Calculated properties

When β-quartz SiO₂ (-2.4% biaxial strain in the (0001) plane) is calculated with DFT (r2SCAN), the out-of-plane strain normal to (0001) is 2.782 %.
We ran DFT (PBEsol) on Zn₃Cd₂S₄Se (R3m) (-2.4% biaxial strain in the (0001) plane) and found that its out-of-plane strain normal to (0001) is 1.689 %.
We ran PBE+D3(BJ) on Hf₂SSe₃ (P3m1) (+1% biaxial strain in the (0001) plane) and found that its out-of-plane strain normal to (0001) is -0.405 %.
When ZrPCl (P3m1) (-0.8% biaxial strain in the (0001) plane) is calculated with PBE+D3(BJ), the out-of-plane strain normal to (0001) is 0.347 %.
We ran DFT (PBEsol) on ScAl2N3 (P3m1) (+2% biaxial strain in the (0001) plane) and found that its out-of-plane strain normal to (0001) is -0.999 %.
We ran DFT (PBEsol) on CuAlTe2 (P3m1) (-2% biaxial strain in the (0001) plane) and found that its out-of-plane strain normal to (0001) is 1.234 %.
When wurtzite CdO (P6₃mc) (+1% biaxial strain in the (0001) plane) is calculated with DFT (PBEsol), the out-of-plane strain normal to (0001) is -1.941 %.
We ran PBE+D3(BJ) on W₄Se₇Te (P3m1) (-1.5% biaxial strain in the (0001) plane) and found that its out-of-plane strain normal to (0001) is 0.608 %.
We ran DFT (PBE) on AlIn₂N₃ (P3m1) (+2% biaxial strain in the (0001) plane) and found that its out-of-plane strain normal to (0001) is -1.266 %.
We ran DFT (r2SCAN) on BaHfSi3O9 (P-6c2) (+1.6% biaxial strain in the (0001) plane) and found that its out-of-plane strain normal to (0001) is -1.284 %.
We ran rVV10 on MoTiS₂Se₂ (P3m1) (+1.5% biaxial strain in the (0001) plane) and found that its out-of-plane strain normal to (0001) is -0.721 %.
When niccolite (NiAs) (-1.6% biaxial strain in the (0001) plane) is calculated with DFT (PBE), the out-of-plane strain normal to (0001) is 1.559 %.
We ran DFT (PBE) on B₂NP (R3m) (+1.5% biaxial strain in the (0001) plane) and found that its out-of-plane strain normal to (0001) is -0.345 %.
We ran DFT (PBE) on Ga3B2As4Sb (R3m) (+1% biaxial strain in the (0001) plane) and found that its out-of-plane strain normal to (0001) is -0.363 %.
We ran DFT (r2SCAN) on VNb₂Ta₃N₆ (P3) (+1.2% biaxial strain in the (0001) plane) and found that its out-of-plane strain normal to (0001) is -0.500 %.
When AlNb₃C₂ (P6₃/mmc) (+2% biaxial strain in the (0001) plane) is calculated with DFT (r2SCAN), the out-of-plane strain normal to (0001) is -1.438 %.